Calculated properties

Calculations on MgCu2I4 (space group I-42m) with HSE yield a calculated band-gap energy of 3.32 eV.
With HSE12s, we obtain for the (110) surface plane of RhBi4 (space group P4/nbm) (6.6 Å film) a calculated band-gap energy of 0.00 eV. Experiment gives bulk RhBi4 (hexagonal) a band gap of 0 eV (a metal, no gap).
With HSE, we obtain for ScZrRuIr (space group Imm2) a calculated band-gap energy of 0.00 eV.
With HSEsol, we obtain for the (010) surface plane of V3WRu2 (space group Cmmm) (19.1 Å film) a calculated band-gap energy of 0.00 eV.
Calculations on the (11-20) surface of Ag2PdSn (space group P-6m2) (6.0 Å film) with HSE yield a calculated band-gap energy of 0.00 eV.
With HLE16, we obtain for the (11-20) surface plane of TlCdSbBr6 (space group P312) (7.1 Å film) a calculated band-gap energy of 3.39 eV.
With HSE, we obtain for ordered YSn1.5Si0.5 (space group C2221) a calculated band-gap energy of 0.00 eV.
With HSE, we obtain for the (11-20) surface plane of Hf2CSe (space group P63/mmc) (8.5 Å film) a calculated band-gap energy of 0.00 eV.
Calculations on the (110) surface plane of ordered Zr0.8Ti0.2N (space group I4/m) (15.1 Å film) with HSE yield a calculated band-gap energy of 0.00 eV.
With r²SCAN, we obtain for the (010) surface plane of Ti3Ir2NiInAl2 (space group Amm2) (18.7 Å film) a calculated band-gap energy of 0.00 eV.
With HSE, we obtain for the (010) surface plane of TiMo3 (space group Cmmm) (4.5 Å film) a calculated band-gap energy of 0.00 eV.
Calculations on Pb2ScBiO6 (space group R-3) with MVS yield a calculated band-gap energy of 1.85 eV.
With WC, we obtain for a (001) film of MgZrSb (about 7 Å thick (on the ordered crystal's own axes), with Zn for the outermost Mg) a calculated band-gap energy of 0.00 eV.
Calculations on Al2Se3 (space group I41md) with HSE yield a calculated band-gap energy of 3.56 eV. When Al2Se3 (wurtzite, P63mc) is measured, the band gap is 3.1 eV (298 K).
Calculations on the (010) surface of BaWN3 (space group C2/m) (3.9 Å film) with HSE yield a calculated band-gap energy of 1.60 eV.
Calculations on platinum(IV) fluoride (space group I41md) with HSE (remark: doubtful: two programs disagree under PBEsol) yield a calculated band-gap energy of 3.40 eV.
With HSE, we obtain for Ti4CuGa5 (space group P4/m) a calculated band-gap energy of 0.00 eV.
With HSE, we obtain for a (100) film of TiWCu (about 8 Å thick (on the ordered crystal's own axes), with Ni for the outermost Cu) a calculated band-gap energy of 0.00 eV.
With HSE06+D3(BJ), we obtain for a sheet of InGa2Te3 (space group Cm) (1 layer) a calculated band-gap energy of 2.12 eV.
With HSE, we obtain for indium antimony telluride (space group P-3m1) a calculated band-gap energy of 0.00 eV.
Calculations on KLiTe (space group P4/nmm) with HSE yield a calculated band-gap energy of 3.28 eV.
Calculations on ZrMnZnCu3 (space group R3m) with HSE yield a calculated band-gap energy of 0.00 eV.
Calculations on In2AlF6 (space group C2/m) with HSE yield a calculated band-gap energy of 0.00 eV.
Calculations on the (11-20) surface plane of RbScTe2 (space group R-3m) (4.3 Å film) with TASK yield a calculated band-gap energy of 2.79 eV.
Calculations on the (110) surface plane of strontium pyroniobate (space group C2/m) (16.9 Å film) with HSE yield a calculated band-gap energy of 5.56 eV. In experiments on bulk Sr2Nb2O7 (layered perovskite, Cmc21), the band gap is 3.9 eV.
With GGA-PBEsol, we obtain for a (110) film of Sc2NiAl (about 9 Å thick) a calculated band-gap energy of 0.00 eV.
Calculations on Bi3Sb3S2Te7 (space group P1) with HSE06+D3 yield a calculated band-gap energy of 1.11 eV.
Calculations on the (010) surface plane of Ga3Al2PAs4 (space group Cm) (6.0 Å film) with LDA yield a calculated band-gap energy of 0.35 eV.
Calculations on the (010) surface plane of LaCoC (space group P21/c) (12.5 Å film) with r²SCAN yield a calculated band-gap energy of 0.00 eV.
Calculations on the (001) surface plane of Ta2Mo2C3 (space group C2/m) (10.4 Å film) with r²SCAN yield a calculated band-gap energy of 0.00 eV.
Calculations on Ni4Au2Sn7 (space group C2/m) with WC yield a calculated band-gap energy of 0.00 eV.
Calculations on Ti3InN (space group C2/m) with vdW-DF-cx yield a calculated band-gap energy of 0.00 eV.